Simulation summary

Compound; Symmetry; Case; Method; Remark; Result
RbNa7Ni2O6; C2/m, no. 12; -; r²SCAN; -; net magnetization 0.00 Bohr magnetons per atom
Pb2WO5; Pnma, no. 62; -; revTPSS; doubtful: it includes the strain energy of another functional's geometry; formation enthalpy -1.63 eV per atom
LaNi2PbSi; I4mm, no. 107; -; PBE; -; V/N 19.5 Å³/atom
ordered ReS1.5Se0.5; P-6m2, no. 187; -; vdW-DF-cx; -; mean density of states in a window of roughly ±0.4 eV centred on EF 0.784 states/eV per atom
CsRbZrF6; P3m1, no. 156; -; optB88-vdW; -; electron band mass 3.57 m0
Pt2ZnAg; P4/mmm; -2% biaxial strain in the (001) plane; PBEsol; without LO-TO splitting; highest optical phonon frequency at Γ 211 cm⁻¹
Mo5B2Si; I4/mcm; -1.2% biaxial strain in the (001) plane; PBEsol; -; "mean density of states in a window of roughly ±0.4 eV centred on EF 0.602 states/eV per atom; strain-induced change in total energy 5.413 meV per atom; average in-plane stress (tensile positive) -5.973 GPa"
TlIn2; P6/mmm; on the lattice of TlBi2; PBE; "doubtful: differences from other cells or methods may come from unequal k-meshes, smearings or other settings; without LO-TO splitting"; highest optical phonon frequency at Γ 70 cm⁻¹
Sc3B4N7; Cm, no. 8; 2 GPa; PBE0; -; calculated band gap 2.40 eV
NiFeOS; R3m; -; PBEsol; doubtful; "density ρ 6.229 g/cm³; average distance from each atom to its closest neighbor 2.153 angstrom; unit-cell parameter a 3.025 angstrom; unit-cell parameter c 16.41 angstrom; ⟨dNN⟩ (Ni site, 3-fold coordination) 2.189 angstrom"
ordered TaAs0.5P0.5; P-6m2, no. 187; uniaxial strain ∥ [11-20]: +3%, transverse dimensions constant; PBEsol; -; "mean density of states in a window of roughly ±0.2 eV centred on EF 0.162 states/eV per atom; mean Fermi velocity ⟨vF⟩ 3.601 10⁵ m/s; strain-induced change in total energy 12.35 meV per atom; uniaxial stress (tension positive) 7.863 GPa"
TeSe5; C2, no. 5; ordered C2 structure with 17% unlike-atom pairs; PBE+D3(BJ); -; energy difference ΔE with respect to the C2 arrangement having 33% dissimilar-atom pairs 2.848 meV per atom